| Crystal | Symmetry | Functional | Volume [Å³ per atom] |
|---|---|---|---|
| rhombohedral In4GaP2Sb3 | R3m | DFT (r2SCAN) | 30.0 |
| orthorhombic GaAlPBi | Pmm2 | BLYP | 28.4 |